DFT results

Calculations on a neutral sulfur monovacancy (site 2 of 2) in La6RhP2S3 (space group C2/m, no. 12) (36-atom supercell, referenced to the pure elements) with SevenNet-l3i5 (machine-learned potential) yield a defect formation energy of 4.29 eV.

Calculations on a neutral oxygen monovacancy in Mg2HfO4 (space group I41/amd, no. 141) (28-atom supercell, referenced to the pure elements) with MS-B86bl yield a defect formation energy of 6.40 eV.